DFT results

SOGGA predicts that Ba3Au3In6SiGe2 (Fmm2, orthorhombic) (remark: doubtful: it includes the strain energy of another functional's geometry) has an energy of mixing from BaAuIn2Ge and BaAuIn2Si in the I4mm structure of -0.297 meV/atom.